First-principles data

## rock-salt TiC, (0 0 1)-oriented surface, film thickness 4.3 Å
DFT-PBEsol results
density of electronic states g(E) within roughly 0.2 eV on either side of the Fermi level: 0.215 states/eV per atom

## Ag$_{2}$CuSn (space group Pmn2$_{1}$), (1 0 0)-oriented surface, film thickness 9.5 Å
DFT-r2SCAN results
density of electronic states g(E) within roughly 0.2 eV on either side of the Fermi level: 0.238 states/eV per atom